Calculated properties

4H-SZn (P63mc), initial structure: P63mc, variant 2 by DFT-PBEsol → relative energy E_rel vs. the P63mc (form 1) polymorph 0.79 meV atom⁻¹